* Na2Ca2NCl3 [R-3m]: r2SCAN crystal density 2.55 g/cm3, energy relative to competing phases 18 meV atom⁻¹, E_coh per atom 3.82 eV per atom
* CsAuBrCl2 [P4/mmm]: r2SCAN crystal density 4.97 g/cm3, energy relative to competing phases 3 meV atom⁻¹, E_coh per atom 2.80 eV per atom
* CrWCl6 [P2/m]: r2SCAN+U crystal density 2.68 g/cm3, energy relative to competing phases 52 meV atom⁻¹
* BaFeO2 [I4/mmm]: r2SCAN+U crystal density 5.85 g/cm3, energy relative to competing phases 65 meV atom⁻¹
* Be5Cl4F6 [P-4]: r2SCAN crystal density 1.65 g/cm3, energy relative to competing phases 14 meV atom⁻¹, E_coh per atom 4.69 eV per atom
* Na2PdH4 [I4/mmm]: r2SCAN crystal density 2.87 g/cm3, E_coh per atom 2.54 eV per atom
* LiRhPtGa [F-43m]: r2SCAN crystal density 11.94 g/cm3, energy relative to competing phases -10 meV atom⁻¹, E_coh per atom 4.62 eV per atom, electronic density of states at the Fermi level N(E_F) 0.27 per eV per atom
* Cs2AgI [R-3m]: PBE crystal density 3.48 g/cm3, energy relative to competing phases 49 meV atom⁻¹, E_coh per atom 2.05 eV per atom